{"formula": "B2 NiMn", "case": "(110) surface, slab thickness = 6.1 Å", "xc": "PBEsol", "work function Φ [eV]": 4.66}